DFT results

crystal	symmetry	system	theory	remark	result
silver cadmium aluminum telluride AgCdAlTe₃	Cm	gallium at the cadmium position, 1 in 6	optPBE-vdW	doubtful	net spin magnetic moment per cell 0.196 μ_B; largest local magnetic moment (spin contribution) 0.039 μ_B
Cd3Hg2Zn3S8	P3m1	neutral Zn-on-Hg antisite (site 2 of 2), 48-atom cell, from the pure elements	HSE06	doubtful: it includes the strain energy of another functional's geometry	formation energy E_f -1.7 eV
Ge₂SbSr₅	Fmmm	neutral germanium vacancy defect, 32-atom cell	PBEsol	-	N(E) within ~0.4 eV of EF 0.458 states/eV per atom
perovskite lanthanum vanadium trioxide	Pnma	chlorine at the oxygen position (5-fold site), 1 in 24	r²SCAN	not the ground state	lattice constant c 5.597 angstrom; relative change in mean atomic volume 3.579 %